First-principles data

| Compound | Space group | System | Method | Remark | Top optical phonon [cm⁻¹] |
|---|---|---|---|---|---|
| YRu2P2 | I4/mmm | - | DFT-PBEsol | without LO-TO splitting | 437 |
| Ti | P6/mmm | uniaxially strained by +1.5% along [0001] | DFT (LDA) | without LO-TO splitting | 215 |
| Zn2SiO4 | I-42m | at 6 GPa | DFT-PBEsol | without LO-TO splitting | 926 |
| Zn2Hg4STe5 | P3m1 | - | Stillinger-Weber (force field) | without LO-TO splitting | 386 |
| RbK2ReO4 | I-4 | - | DFT-PBEsol | without LO-TO splitting | 852 |
| ordered Sn2.5Si1.5Pb | R3m | lattice parameters set to Sn5Ge2Si3 values | PET-OMAD-S (machine-learned potential) | without LO-TO splitting | 393 |
| chalcopyrite BeSiN2 | - | - | HISS | without LO-TO splitting | 939 |
| Na6OS2 | P-3m1 | - | DFT-PBEsol | without LO-TO splitting | 398 |